First-principles data

CuRh5S8 (space group No. 216) by DFT (r2SCAN) -> net magnetic moment μ 0.00 μB/atom
BaSrBi (space group No. 129) by r²SCAN+rVV10 -> net magnetic moment μ 0.00 μB/atom
KNpVBr6 (space group No. 163) by r²SCAN+U -> net magnetic moment μ 0.78 μB/atom
VRh2Pt4 (space group No. 12) by DFT (r2SCAN) -> net magnetic moment μ 0.00 μB/atom
Hf2TiTe4 (space group No. 12) by r²SCAN+rVV10 -> net magnetic moment μ 0.00 μB/atom
Na2YPaSe4 (space group No. 10) by r²SCAN+rVV10 -> net magnetic moment μ 0.00 μB/atom
La5AuGe2 (space group No. 140) by DFT (r2SCAN) -> net magnetic moment μ 0.08 μB/atom
Hf2Co3Al (space group No. 194) by DFT (r2SCAN) -> net magnetic moment μ 0.00 μB/atom
ReHCl6 (space group No. 2) by r²SCAN+rVV10 -> net magnetic moment μ 0.00 μB/atom
PuRu2Sn (space group No. 225) by DFT (r2SCAN) -> net magnetic moment μ 1.02 μB/atom
Ba8Sr6Ir (space group No. 148) by DFT (r2SCAN) -> net magnetic moment μ 0.07 μB/atom
RbMnAuS2 (space group Cmme) by r²SCAN+rVV10 -> net magnetic moment μ 0.00 μB/atom